First-principles data

Calculations on tetragonal HfNi2Zn (space group P4/mmm, tetragonal) with HSEsol yield a density of states N(E) averaged over approximately EF ± 0.2 eV of 0.430 states/eV per atom, an average vF of 5.813 10⁵ m/s, a Voigt–Reuss–Hill shear modulus of 57.57 GPa, a Hill-averaged Young's modulus of 154.3 GPa, an elastic modulus C11 of 219.5 GPa and an elastic modulus C12 of 126.5 GPa.
Calculations on monoclinic MoP2 (space group C2/m, monoclinic) (uniaxial [001] strain of -1.2%) with DFT (LDA) yield a density of states N(E) averaged over approximately EF ± 0.2 eV of 0.238 states/eV per atom, a strain energy of 2.255 meV/atom and a tension-positive uniaxial stress of -3.954 GPa.